intermetallic Mn2Fe3PdNi4 (P4mm)
functional: DFT-PBE
formation energy: 0.0 eV per atom

intermetallic MgAg2Au (Fm-3m)
functional: DFT-PBEsol
formation energy: -0.2 eV per atom

ordered Sn0.25Ge0.25Si0.5N (I-4)
functional: MACE-MPA-0 (machine-learned potential)
remark: doubtful: it relaxed to a cell whose proportions differ from the given one's by over 8%
formation energy: -0.3 eV per atom

intermetallic SrLa (R-3m)
functional: AM05
formation energy: 0.1 eV per atom

tantalum tungsten sulfide (TaWS4) (P-6m2)
functional: revPBE
remark: doubtful: it includes the strain energy of another functional's geometry
formation energy: -0.8 eV per atom

calcium manganese nickel phosphide (CaMnNiP2) (I-4m2)
functional: DFT-PBEsol
formation energy: -0.9 eV per atom

gallium tantalum carbide (GaTaC2) (P6_3mc)
functional: DFT-PBEsol
formation energy: 0.3 eV per atom

In5B3N8 (Cmm2)
functional: PET-MAD-S 1.6 (machine-learned potential)
formation energy: 0.0 eV per atom